{"formula": "Mn2Pt3Ni3", "sg": "Cm", "xc": "HSE06", "remark": "not the ground state", "density of states N(E) averaged over approximately EF ± 0.2 eV [states/eV per atom]": 0.348, "near-EF spin polarization [%]": -14.98, "max. atomic spin moment ms [μ_B]": 4.056}
{"formula": "SrAgGa3", "sg": "I4mm", "xc": "r²SCAN", "density of states N(E) averaged over approximately EF ± 0.2 eV [states/eV per atom]": 0.325}
{"formula": "La4NiPt3Sn2", "sg": "#8", "case": "-1% biaxial strain parallel to (010)", "xc": "LDA (VWN)", "density of states N(E) averaged over approximately EF ± 0.2 eV [states/eV per atom]": 0.736}
{"formula": "B2 TiRu", "xc": "r²SCAN", "density of states N(E) averaged over approximately EF ± 0.2 eV [states/eV per atom]": 0.232, "⟨vF⟩ [10⁵ m/s]": 6.951}
{"formula": "Ni2AuSn", "sg": "#38", "xc": "GGA-PBEsol", "density of states N(E) averaged over approximately EF ± 0.2 eV [states/eV per atom]": 0.676}
{"formula": "Ga4S3Se2Te", "sg": "#8", "xc": "r2SCAN+D3(BJ)", "density of states N(E) averaged over approximately EF ± 0.2 eV [states/eV per atom]": 0.135}
{"formula": "CaLaGaGe", "sg": "#38", "case": "keeping the CaLaGaSi lattice", "xc": "r²SCAN", "density of states N(E) averaged over approximately EF ± 0.2 eV [states/eV per atom]": 0.397, "⟨vF⟩ [10⁵ m/s]": 3.482, "shear modulus (VRH average) [GPa]": 37.06, "Hill Young's modulus EH [GPa]": 92.00, "Poisson's ratio (Voigt–Reuss–Hill average)": 0.241, "longitudinal wave speed cL in a polycrystal [km s⁻¹]": 4.603}
{"formula": "SnReSe4", "sg": "#12", "xc": "r2SCAN+rVV10", "density of states N(E) averaged over approximately EF ± 0.2 eV [states/eV per atom]": 0.418, "near-EF spin polarization [%]": 35.54}
{"formula": "W2MoGe2Si4", "sg": "#42", "xc": "SCAN", "density of states N(E) averaged over approximately EF ± 0.2 eV [states/eV per atom]": 0.076}
{"formula": "Pt2Si3", "sg": "P63/mmc", "case": "at 8 GPa", "xc": "HSE06", "density of states N(E) averaged over approximately EF ± 0.2 eV [states/eV per atom]": 0.197}
{"formula": "BaAgPb6", "sg": "#123", "xc": "HSE06", "density of states N(E) averaged over approximately EF ± 0.2 eV [states/eV per atom]": 0.350}
{"formula": "Sc4ZrNi5", "sg": "#123", "case": "+3% shear, axes [001] and [100]", "xc": "r²SCAN", "density of states N(E) averaged over approximately EF ± 0.2 eV [states/eV per atom]": 0.750, "strain energy [meV atom⁻¹]": 2.322, "shear stress component [GPa]": 1.514}
{"formula": "CoCuInSb", "sg": "#10", "case": "uniaxial [010] strain of -0.8%", "xc": "GGA-PBEsol", "density of states N(E) averaged over approximately EF ± 0.2 eV [states/eV per atom]": 0.532, "strain energy [meV atom⁻¹]": 0.427, "uniaxial tensile stress (negative in compression) [GPa]": -0.934}
{"formula": "Ge2CdBi2", "sg": "I4/mmm", "xc": "vdW-DF3-opt1", "density of states N(E) averaged over approximately EF ± 0.2 eV [states/eV per atom]": 0.447}
{"formula": "HfNi2Si2", "sg": "#139", "case": "uniaxial [100] strain of -0.75%", "xc": "r²SCAN", "density of states N(E) averaged over approximately EF ± 0.2 eV [states/eV per atom]": 0.495, "strain energy [meV atom⁻¹]": 0.473, "uniaxial tensile stress (negative in compression) [GPa]": -1.370}
{"formula": "MoCrIr6", "sg": "#123", "xc": "MS-PBEl", "density of states N(E) averaged over approximately EF ± 0.2 eV [states/eV per atom]": 0.572, "near-EF spin polarization [%]": 38.91, "max. atomic spin moment ms [μ_B]": 2.327}